Calculated properties

crystal; space group; functional; remark; SnSTe–SnSeTe mixing energy (P21/m endmembers as reference) [meV per atom]
ordered SnSe0.25S0.75Te; Cm; HSEsol; doubtful: it includes the strain energy of another functional's geometry; 0.585